(111) surface of germanium with one H atop every top-layer Ge atom, etch step (*Ge)GeI3 + I(g) → *Ge• + GeI4(g) (I• breaking the last Ge-Ge back bond), 1.25 nm² cell by HSE06-D3(BJ)//r2SCAN+rVV10 (remark: this method missed its lab check on barriers; a barrierless path may exist; its electronic state is in doubt; other bonds change too; semilocal DFT tends to lower or remove radicals' barriers) → activation barrier (from the adsorbed state) 1.02 eV, reverse barrier (from the adsorbed products) 0.55 eV, overall barrier (largest rise from any state to a later one, desorption included) 1.24 eV
ZrO2(001) (monoclinic, hydroxylated, bridging OH at 7.5 nm⁻²), Hf atom (in C7H11HfN; bonded to N and 5 C, and to 3 O of the surface) of the adsorbed product of the step O-H* + O-Hf(C5H5)(NMe2)2* → (O)2Hf(C5H5)(NMe2)* + HNMe2 (earlier: HfCp(NMe2)3 binds at O-H and loses NMe2 as HNMe2), coverage 0.93 per nm² by r2SCAN+rVV10 (remark: the product may have lower forms) → bond length Hf-N 2.23 Å, shortest bond length Hf-C 2.52 Å, longest bond length Hf-C 2.60 Å, shortest bond length Hf-O (to the surface) 2.00 Å, longest bond length Hf-O (to the surface) 2.06 Å, height above the adsorbate-free surface's top heavy atom 1.0 Å